{"compound": "In3Cu5O4", "space_group": "Cm", "system": "-3% biaxial strain in the (010) plane", "method": "SevenNet-0 (machine-learned potential)", "volume per atom [Å³ per atom]": 16}